DFT results

## beta-brass (CuZn) (No. 221)
r2SCAN meta-GGA results
electronic DOS in a window of about ±0.2 eV centered on the Fermi energy: 0.234 states/eV per atom
mean carrier speed at the Fermi energy: 13.43 10⁵ m/s
isotropically averaged Drude plasma energy: 9.900 eV
⟨ρλ⟩ (orientational average): 7.112 10⁻¹⁶ Ω m²

## hexagonal TiB₂
r2SCAN meta-GGA results
electronic DOS in a window of about ±0.2 eV centered on the Fermi energy: 0.124 states/eV per atom
isotropically averaged Drude plasma energy: 3.709 eV
intraband plasma energy for polarisation parallel to the basal plane: 3.800 eV
c-axis Drude plasma frequency: 3.520 eV
⟨ρλ⟩ (orientational average): 22.80 10⁻¹⁶ Ω m²
bulk resistivity × MFP, basal plane: 20.97 10⁻¹⁶ Ω m²